CdHgSe2 (P3m1), (11-20) surface, 4.3 Å thick film by PBEsol => surface energy 0.21 J/m2